crystal & symmetry & system & functional & remark & result \\
\hline
Mo$_{3}$NbSi$_{3}$Ge & Pm, no. 6 & - & PBEsol & - & mean bond length between the Mo site and its 12 nearest neighbours 2.815 Å \\
AgNa & Fd$\bar{3}$m, no. 227 & - & PW91 & - & near-Fermi-level density of states (DOS, window half-width ≈ 0.2 eV) 0.302 states/eV per atom; mean Fermi velocity ⟨v$_{F}$⟩ 8.984 10⁵ m/s \\
WHfN$_{2}$ & P$\bar{6}$m2, no. 187 & under uniaxial strain of -0.8% in the [0001] direction & PBE & - & average Poisson strain 0.217 % \\
NbTiO$_{4}$ & Cmmm, no. 65 & - & PBEsol & doubtful: it includes the strain energy of another functional's geometry & enthalpy of formation -2.90 eV per atom \\